Calculated properties

With HSEsol, we obtain for the (110) surface of Al2CuPd2Y3Mg in Amm2, No. 38 (t_film = 5.7 Å) (remark: doubtful: it includes the strain energy of another functional's geometry) a γ_surf of 1.48 J/m². With SevenNet-0 (machine-learned potential), we obtain for InZnSr4 in P4/mmm, No. 123 a volume of 39.9 Å3/atom.